DFT results

Task: estimate the harmonic transition-state theory on RPBE//rev-vdW-DF2 result for the reaction Ir(EtCp)(cod)* + O* → Ir(EtCp)* + cyclo[CH(O)CH2CH2CHCHCH2CH2CH]* on Ir(211) precovered with 7.7 O per nm² (1.82 nm² cell, cod: 1,5-cyclooctadiene) (remark: the path may rise further; only an estimate, as no saddle converged; may be too fast, as any rise to the separated fragments isn't counted; further bonds break past the saddle).
Answer: log10 of the forward rate constant in s⁻¹ (200 °C, per site at unit coverages) -13.6, log10 of the forward rate constant in s⁻¹ (300 °C, per site at unit coverages) -8.6 and log10 of the forward rate constant in s⁻¹ (400 °C, per site at unit coverages) -5.1

Task: estimate the harmonic transition-state theory on r²SCAN+rVV10//rev-vdW-DF2 result for the reaction Al(N(CH3)2)(Cp)* → Al(N(CH3)2)* + (Cp)* on Al-terminated D023-ZrAl3(110) (remark: the same calculation in rev-vdW-DF2 missed its lab check on barriers).
Answer: log10 of the forward rate constant in s⁻¹ (200 °C) 6.5, log10 of the forward rate constant in s⁻¹ (300 °C) 7.6, log10 of the forward rate constant in s⁻¹ (400 °C) 8.4 and log10 of the backward rate constant in s⁻¹ (300 °C, per site at unit coverages) 11.1

Task: estimate the harmonic transition-state theory on optB88-vdW//rev-vdW-DF2 result for CH3CH(CH3)OH(ads) → CH3C(CH3)OH(ads) + H(ads) on chd-precovered (1.9 nm⁻²) Ru(0001) (1.59 nm² cell, chd: 1,3-cyclohexadiene) (remark: the same calculation in rev-vdW-DF2 missed its lab check on clean surfaces' barriers; may be too fast, as any rise to the separated fragments isn't counted).
Answer: log10 of the forward rate constant in s⁻¹ (200 °C) 3.4, log10 of the forward rate constant in s⁻¹ (300 °C) 5.0 and log10 of the forward rate constant in s⁻¹ (400 °C) 6.1

Task: estimate the harmonic transition-state theory on rev-vdW-DF2 result for the dissociation of adsorbed CH3CH2OH to adsorbed CH2CH2OH and H on Mo(110) with 2.3 preadsorbed acetylacetonate ligands per nm² (1.75 nm² cell, acac: acetylacetonate) (remark: this method missed its lab check on clean surfaces' barriers; the layer has a lower arrangement that the search missed).
Answer: log10 of the forward rate constant in s⁻¹ (200 °C) 4.7, log10 of the forward rate constant in s⁻¹ (300 °C) 5.9, log10 of the forward rate constant in s⁻¹ (400 °C) 6.8 and log10 of the backward rate constant in s⁻¹ (300 °C, per site at unit coverages) 4.4

Task: estimate the harmonic transition-state theory on RPBE//rev-vdW-DF2 result for the bond-breaking step Rh(CH2CHCH2)(CO)2* → Rh(CH2CHCH)(CO)2* + hydrogen adatom on rhodium (111) with a preadsorbed NH density of 6.0 nm⁻² (slab area 1.01 × 10⁻¹⁴ cm² per cell) (remark: the layer rearranges into a higher form than its reference, and a lower one may exist; may be too fast, as any rise to the separated fragments isn't counted).
Answer: log10 of the forward rate constant in s⁻¹ (200 °C) 1.2, log10 of the forward rate constant in s⁻¹ (300 °C) 3.3, log10 of the forward rate constant in s⁻¹ (400 °C) 4.7 and log10 of the reaction probability per collision from the gas (300 °C, if the layer doesn't block it) -11.8

Task: estimate the harmonic transition-state theory on r²SCAN+rVV10//rev-vdW-DF2 result for the reaction SiH3N(CH3)2* → N(CH3)2* + SiH3* on Ni-terminated δ-Ni2Si(100) (axes b < a < c) precovered with 22.9 Ni per nm² (1.05 nm² cell) (remark: the same calculation in rev-vdW-DF2 missed its lab check on clean surfaces' barriers; may include the slab's own magnetism; a pose with a barely broken bond is lower; an adsorbed state may be short-lived; it may split as it lands; may be too fast, as any rise to the separated fragments isn't counted).
Answer: log10 of the forward rate constant in s⁻¹ (200 °C) -0.2, log10 of the forward rate constant in s⁻¹ (300 °C) 2.0 and log10 of the forward rate constant in s⁻¹ (400 °C) 3.6

Task: estimate the harmonic transition-state theory on RPBE//rev-vdW-DF2 result for the step HF* → F* + H* on the Si-terminated TaSi2(10-12) surface with a F precoverage of 19.6 nm⁻² (slab area 1.53 × 10⁻¹⁴ cm² per cell) (remark: the surface itself rearranges; the layer rearranges into a lower form than its reference; the layer has a lower arrangement that the search missed; counts from the reactant's rearranged layer; the top may be too high, as its layer is in a higher form than the reactant's; may include a further rebuilding of the surface; a lower path, on which other bonds change too, may exist).
Answer: log10 of the forward rate constant in s⁻¹ (200 °C) -10.6, log10 of the forward rate constant in s⁻¹ (300 °C) -6.5 and log10 of the forward rate constant in s⁻¹ (400 °C) -3.6

Task: estimate the harmonic transition-state theory on rev-vdW-DF2 result for the reaction Ni(tmeda)Cl2* + Al* → Ni(tmeda)Cl* + AlCl* on Al/Ni-terminated NiAl(110) precovered with 12.2 Al per nm² (1.64 nm² cell, tmeda: tetramethylethylenediamine) (remark: this method missed its lab check on clean surfaces' barriers; an adsorbed state may be short-lived; it may split as it lands; the surface itself rearranges; may be too fast, as any rise to the separated fragments isn't counted).
Answer: log10 of the forward rate constant in s⁻¹ (200 °C, per site at unit coverages) 8.0, log10 of the forward rate constant in s⁻¹ (300 °C, per site at unit coverages) 8.7 and log10 of the forward rate constant in s⁻¹ (400 °C, per site at unit coverages) 9.2

Q: What does harmonic transition-state theory on optB88-vdW//rev-vdW-DF2 give for Co(CH2CHCH2)(CO)3* dissociation to Co(CH2CHCH)(CO)3* + H* at the (0001) surface of cobalt (remark: the same calculation in rev-vdW-DF2 missed its lab check on barriers; a ligand is bound by another atom than usual; it probably has a faster way to split)?
A: The log10 of the forward rate constant in s⁻¹ (200 °C) is 8.4, the log10 of the forward rate constant in s⁻¹ (300 °C) is 9.2 and the log10 of the forward rate constant in s⁻¹ (400 °C) is 9.8.

Task: estimate the harmonic transition-state theory on RPBE//rev-vdW-DF2 result for the reaction NO* → N* + O* on Si-terminated HfSi(210) (axes b < c < a).
Answer: log10 of the forward rate constant in s⁻¹ (200 °C) 8.4, log10 of the forward rate constant in s⁻¹ (300 °C) 9.3, log10 of the forward rate constant in s⁻¹ (400 °C) 9.9 and log10 of the backward rate constant in s⁻¹ (300 °C, per site at unit coverages) -16.3

Q: What does harmonic transition-state theory on r²SCAN+rVV10//rev-vdW-DF2 give for the elementary step SiF3N(CH3)2* → N(CH3)2* + SiF3* on Ti5Si3(0001) with mixed Si/Ti termination (remark: the same calculation in rev-vdW-DF2 missed its lab check on barriers; run without spin, with rev-vdW-DF2's change with spin added; the program warned about an electronic state)?
A: The log10 of the forward rate constant in s⁻¹ (200 °C) is 6.4, the log10 of the forward rate constant in s⁻¹ (300 °C) is 7.6, the log10 of the forward rate constant in s⁻¹ (400 °C) is 8.5, the log10 of the backward rate constant in s⁻¹ (300 °C, per site at unit coverages) is 1.3 and the log10 of the reaction probability per collision from the gas (300 °C) is 0.0.

Q: What does harmonic transition-state theory on RPBE//rev-vdW-DF2 give for SiCl4* → SiCl3* + Cl* on Co/Si-terminated CoSi(100) with 6.8 Cl per nm² already adsorbed (slab area 1.17 × 10⁻¹⁴ cm² per cell) (remark: the surface itself rearranges; the layer rearranges into a higher form than its reference, and a lower one may exist; DFT didn't follow the whole path; may be too fast, as any rise to the separated fragments isn't counted; the reactant is unbound in this method, so this means little)?
A: The log10 of the forward rate constant in s⁻¹ (200 °C) is -23.5, the log10 of the forward rate constant in s⁻¹ (300 °C) is -17.5 and the log10 of the forward rate constant in s⁻¹ (400 °C) is -13.2.